First-principles data

compound	space group	system	theory	N(E) within ~0.4 eV of E$_F$ [states/eV per atom]
tungsten mononitride	No. 194	$\mathrm{In_{W}}$ (site 2 of 2), substitution level 1/16	PW91	0.316
TaW$_4$Y	No. 216	$\mathrm{Mo_{Ta}}$, substitution level 1/4	revTPSS	0.455